Computed values

* Tl2Li3Br5 in C2/m, #12, biaxially strained by +1% in the (001) plane: r2SCAN (remark: without LO-TO splitting) highest zone-center phonon frequency 339 cm⁻¹